Computed values

With PBEsol, we obtain for LuGdO₄ (Cm, #8) (remark: doubtful) an electron effective mass m* of 4.03 m_e.
Calculations on ordered Hf₀.₇₅Ti₀.₂₅RhAs (P4̄3m, #215) with r²SCAN yield an electron effective mass m* of 0.42 m_e.
With PBEsol, we obtain for LaRhTe (F4̄3m, #216) an electron effective mass m* of 0.33 m_e.
With HLE16, we obtain for Ca4B2O6BrCl (P3m1) an electron effective mass m* of 1.82 m_e.
With r²SCAN, we obtain for BaSe2Te (Cc) (remark: doubtful: it relaxed to a cell whose proportions differ from the given one's by over 8%) an electron effective mass m* of 0.57 m_e.
With mTASK, we obtain for RaMgSbH (P3m1, #156) an electron effective mass m* of 0.34 m_e.
With r²SCAN, we obtain for AgHg₂AlTe₄ (I4̄2m, #121) an electron effective mass m* of 0.05 m_e.
With HSEsol, we obtain for Cs2SrRuO6 (Fm-3m) an electron effective mass m* of 0.77 m_e.
With rVV10, we obtain for Pb₂ZnO₂Br₂ (C2/m, #12) an electron effective mass m* of 0.44 m_e.
Calculations on Rb3K3OTe2 (Fmm2) with r²SCAN+D3(BJ)-ATM yield an electron effective mass m* of 0.33 m_e.
Calculations on LaScV2O8 (I-4m2) with WC yield an electron effective mass m* of 1.15 m_e.
Calculations on Cs₂CaS₂ (Ibam, #72) with LMBJ yield an electron effective mass m* of 0.77 m_e.
Calculations on ordered Ta₀.₅Nb₀.₅VO₅ (Amm2, #38) with r²SCAN (remark: doubtful) yield an electron effective mass m* of 1.18 m_e.
With LDA, we obtain for K₂CdGeS₄ (I4̄, #82) an electron effective mass m* of 0.31 m_e.
Calculations on ordered Mg₀.₄Cd₀.₆S₀.₆Te₀.₄ (R3m, #160) with r²SCAN+D4 yield an electron effective mass m* of 0.19 m_e.
Calculations on ordered ZnS₀.₂₅Se₀.₅Te₀.₂₅ (Pmm2, #25) with PBEsol+U yield an electron effective mass m* of 0.13 m_e.
With PBEsol, we obtain for MgAl₄As₄Se (R3m, #160) an electron effective mass m* of 0.34 m_e.
Calculations on ordered ZnSe₀.₆Te₀.₄ (R3m, #160) with LDA yield an electron effective mass m* of 0.06 m_e.
Calculations on AsVO₄ (I4₁/amd, #141) with PBEsol yield an electron effective mass m* of 0.77 m_e.
Calculations on GeSi₁₁ (Pmm2, #25) with GFN1-xTB (tight binding) yield an electron effective mass m* of 0.37 m_e.
With LDA, we obtain for Rb₂TlKH₄ (Cmmm, #65) an electron effective mass m* of 0.43 m_e.
With WC, we obtain for Cs₂AlF₅ (P4/mmm, #123) an electron effective mass m* of 0.61 m_e.
With r²SCAN+rVV10, we obtain for CaY₂SnO₆ (R3, #146) an electron effective mass m* of 0.48 m_e.
Calculations on YScCu₂O₄ (P3̄m1, #164) with r²SCAN yield an electron effective mass m* of 0.94 m_e.
With HSE06, we obtain for ScNiAs (F4̄3m, #216) (remark: doubtful) an electron effective mass m* of 0.75 m_e.
Calculations on SrNb₂O₆ (C2/m, #12) with r²SCAN yield an electron effective mass m* of 1.15 m_e.
With TASK, we obtain for InGa₅As₆ (P3m1, #156) an electron effective mass m* of 0.06 m_e.
Calculations on Cd2Pb2STe3 (P3m1) with r²SCAN yield an electron effective mass m* of 0.49 m_e.
Calculations on HgGa₂S₂Se₂ (C2, #5) with TASK yield an electron effective mass m* of 0.22 m_e.
Calculations on MgZn₅Te₆ (P3m1, #156) with TASK yield an electron effective mass m* of 0.18 m_e.
With r²SCAN, we obtain for LiSr₂NS (P4/mmm, #123) an electron effective mass m* of 0.30 m_e.
Calculations on ScCuOTe (P4/nmm, #129) with PBEsol yield an electron effective mass m* of 1.43 m_e.